Simulation summary

- coesite (SiO$_2$), Mg$_\text{Si}$ defect (site 2 of 2), 1 in 8: DFT-HSE06 calculated widest gap near the Fermi level 4.828 eV, calculated gap between filled and empty levels 1.938 eV, net spin moment of the cell 2 μB, largest spin moment on one atom 0.665 μB; vs expt.: undoped SiO2 (phase not stated): band gap = 9.0 eV (300 K)
- Cd$_6$Se$_5$Te [Pm]: DFT-HSE06 calculated widest gap near the Fermi level 1.201 eV, calculated gap between filled and empty levels 1.201 eV
- CdZn2S3 [Cm]: DFT-HSE06 calculated widest gap near the Fermi level 2.776 eV, calculated gap between filled and empty levels 2.776 eV
- NaAlPH [P63mc]: DD-r2SCANH calculated widest gap near the Fermi level 3.784 eV, calculated gap between filled and empty levels 3.784 eV